Simulation summary

(001)-oriented W2MoSi6 surface in C222, No. 21, thickness t = 13.2 Å by r²SCAN+rVV10 (remark: doubtful: it includes the strain energy of another functional's geometry) → surface energy 2.41 J/m²